Computed values

GGA-PBE predicts that CdZnS2 [P3m1] (-1.5% biaxial strain in the (0001) plane) has an average volume per atom of 22.6 Å³/atom.